Computed values

| formula | symmetry | system | method | remark | result |
|---|---|---|---|---|---|
| antimony substituting for silicon at the Σ3 (112)[1-10] symmetric tilt grain boundary in fluorite CoSi$_{2}$ | - | one solute atom per 1.04 nm² | r²SCAN | not checked against measurements; the fracture surfaces are metastable | Rice-Wang ΔW$_{sep}$ per solute, most favorable free-surface site on either side of the fracture (< 0 embrittling) -1.79 eV; change in ideal work of separation per area, solute in its most stable free-surface site on either side -0.28 J/m^2; segregation energy at the free surface for the solute in its preferred site on either fracture surface, zero at a substitutional site in bulk CoSi$_{2}$ (negative = segregates) -2.47 eV |
| clean RuAl(110) surface | - | Xe atom (bonded to Ru of the surface) of reacted XeF2 (split into Xe (on Ru), F (on Al) and F (on Al and Ru)), coverage 1.00 per nm² | RPBE ΔSCF on r2SCAN+rVV10 geometries | not checked against measurements; other products may be lower | Xe 3d5/2 binding energy shift relative to Xe bonded to 2 F in gas-phase XeF$_{2}$, with the work function of the adsorbate-free surface added -4.65 eV |
| (101) surface of α-cristobalite SiO$_{2}$ with a single-silanol density of 4.9 nm⁻² | - | etch step (*O)3Si(CF3) + H2O(g) → (*O)3Si(OH) + CHF3(g) (H2O replacing CF3), 1.63 nm² cell | r2SCAN+rVV10 | - | vacuum-referenced highest occupied eigenvalue of the slab prior to the step -8.40 eV; slab LUMO energy vs. vacuum before the reaction step -1.65 eV; change in outward dipole moment per cell from the initial surface to the transition state -0.04 e Å |
| monoclinic InGaZnO$_{4}$ | #10 | pair made of a Si substitutional on Ga and a vacant In site (Si$_\text{Ga}$–Va$_\text{In}$), Ga and Zn ordered in rows, charge -1, spin 1/2, on the In site with 6 O at a mean 2.19 Å, about C1 symmetry, nucleus: In with 6 O at 2.14 to 2.24 Å, 5.06 Å from the atom with the most spin | DD-PBE0 on HSE06 geometries | - | indium-115 quadrupole coupling constant eQV_zz/h 164 MHz; atomic spin population (Voronoi partitioning) 0.000 electrons |
| single interstitial W atom in a-Ru$_{70}$Ta$_{30}$ | - | relaxed from the largest voids, mean over sites | r²SCAN | not checked against measurements; a learned potential made the glass; some hops end in hardly any well | E$_{sol}$(TS) of the lowest-barrier hop, ref. bulk W 2.34 eV |
| cubic Si | #227 | in shear on (111) along [-1-12], other stresses relaxed | HSE06 on r2SCAN geometries | the same calculation in r2SCAN missed its lab check; a rough estimate, from a coarse k-mesh; in r2SCAN an instability sets in before the peak | theoretical strength in shear τ$_{th}$ (estimated at the strain of the r²SCAN stress peak) 14.7 GPa |
| amorphous HfO$_{2}$ with 6.7 OH per 100 Å² of surface | - | tetrakis(dimethylamido)hafnium adsorbed on a full inhibitor layer of hexamethyldisilazane (bound by SiMe3(NHSiMe3) + H* → SiC3H9* + SiC3H11N; 2.5 per nm²), less one molecule per cell,, 1.19 nm² cell | optB88-vdW//r2SCAN+rVV10 | not checked against measurements; one patch of a glass that a learned potential made | molecular adsorption energy (negative if bound) -1.33 eV |
| inward diffusion of C at the Al/Co-terminated CoAl(110) surface | - | 1.5 C atoms/nm², from its most stable site up to 2.15 Å deep to that 2.15 to 4.3 Å deep | BEEF-vdW + harmonic transition-state theory on rescaled rev-vdW-DF2 geometries and vibrations | not checked against measurements | log₁₀(k/s⁻¹) at 200 °C -10.4; log₁₀(k/s⁻¹) at 300 °C -6.3; log₁₀(k/s⁻¹) at 400 °C -3.4 |
| hexagonal Ru | #194 | substrate-free layer, 0.21 nm thick, parallel to the (0001) plane, 1 atomic layer, 300 K, current along [1-100] | PBEsol on rescaled r2SCAN geometries | not checked against measurements | ballistic conductance per unit width G/W 10.1 G₀/nm; ballistic conductance per unit cross-sectional area 3.68 ×10¹⁵ S/m²; (G$_{bal}$/A)/(G$_{bal}$/A)_bulk 2.60; fraction of bulk conductivity at the same constant scattering time 2.74; G↑/(G↑ + G↓) in the ballistic limit (↑ = majority spin) 41 % |
| Ir(111), with a quarter layer of O in fcc hollows (2×2) | - | reaction Ru(EtCp)2 → C14H17Ru* + H* (dissociative adsorption), 1.02 nm² cell | r2SCAN+rVV10 | - | Bader charge of reacting C (TS) -0.13 e; Bader charge of reacting H (TS) 0.04 e |
| bare Mo(110) slab | - | reaction MoO2Cl2 → MoO2Cl* + Cl* at a full inhibitor layer of hexamethyldisilazane (bound by SiMe3(NHSiMe3) → SiC3H10N* + SiC3H9*; 1.3 per nm²), less one molecule per cell,, 1.54 nm² cell, gas at 10 Pa | transition-state theory on r2SCAN+rVV10 | not checked against measurements; an upper limit; with estimated vibrations | log10 of the net rate per site in s⁻¹ at 250 °C, for this reaction in the absence of competing ones 4.2; log10 of the net rate per site in s⁻¹ at 400 °C, for this reaction in the absence of competing ones 4.2; log10 of the net rate per site in s⁻¹ at 550 °C, for this reaction in the absence of competing ones 4.1 |
| gaseous GeH2Br⁻ | - | singlet, anion of: bromogermyl radical | ωB97X-D3(BJ) | - | Ge–H distance (center to ligand) 1.603 angstrom; d(Ge–Br) 2.513 angstrom; smallest Br–Ge–H valence angle 93 deg; largest ∠Br–Ge–H 94 deg; H–Ge–H angle 92 deg |
| a free-standing (011) film of 12 cation layers cut from non-polar orthorhombic (Pbcn) Hf0.5Zr0.5O2 | - | indexed on a 4.9 × 5.7 × 5.2 Å cell, Hf and Zr in alternate planes, bare | r2SCAN+rVV10 | this method missed its lab check | cation layer 7–8 spacing change vs. bulk (layer 1 on the higher-E$_{vac}$ side) -1.0 %; cation layer 8–9 spacing change vs. bulk (layer 1 on the higher-E$_{vac}$ side) -2.2 %; cation layer 9–10 spacing change vs. bulk (layer 1 on the higher-E$_{vac}$ side) 4.2 %; cation layer 10–11 spacing change vs. bulk (layer 1 on the higher-E$_{vac}$ side) 0.8 %; cation layer 11–12 spacing change vs. bulk (layer 1 on the higher-E$_{vac}$ side) -18.6 % |
| gas-phase reaction Sn(OMe)4 → SnH(OMe)3 + HCHO | - | - | CCSD(T)//PBE0-D3(BJ) | not checked against measurements | enthalpy of activation at 298 K (one step) 211.6 kJ mol⁻¹ |
| BF3 adsorbed on W(110), with half a layer of O in threefold hollows (2×1) | - | coverage 0.88 per nm², intact | vdW-DF2 | - | shortest bond from adsorbate B to surface O 1.57 angstrom |
| baddeleyite (ZrO$_{2}$) | - | Hg substitutional on Zr (Hg$_\text{Zr}$), net spin 0 μB at charge +2 and 1 μB at charge +1 | DD-r2SCAN | the host also self-traps holes; such barriers missed their lab check, and real ones can be far lower | hole capture barrier E$_{b}$ (classical, CCD, initial charge state q = +1) 0.00 eV; Marcus hole-capture barrier, q = +1 0.01 eV |